DFT (PBEsol) predicts that Al1 Ba1 In1 Pd2 [P4/nmm] (remark: doubtful) has a DOS near EF (about ±0.2 eV) of 0.598 states/eV per atom.

DFT (PBEsol) predicts that a (010) slab of O6 Sr1 Ta2 (about 8 Å thick (on the ordered crystal's own axes), with Sb for the outermost Ta) has an ionization potential of 6.63 eV.